DFT results

| compound | symmetry | theory | result |
|---|---|---|---|
| Li2GeTeO6 | R3 | r2SCAN | Ge-site Vzz 2.00 ×10²¹ V/m²; EFG asymmetry (Ge) 0.00; abs(CQ) for Ge 9.49 MHz; highest Ge NQR frequency 1.58 MHz; Te-site Vzz 3.36 ×10²¹ V/m²; EFG asymmetry (Te) 0.00 |
| Sn3IrSr | I4mm | r2SCAN | mean net atomic charge of Sr from Bader analysis 1.41 e; mean net atomic charge of Ir from Bader analysis -1.42 e; mean net atomic charge of Sn from Bader analysis 0.00 e |
| ZnFeLa4 | C2/c | r2SCAN | formation enthalpy -0.01 eV atom⁻¹ |
| V2OF5 | P1 | HSE06 | calculated energy gap 2.64 eV |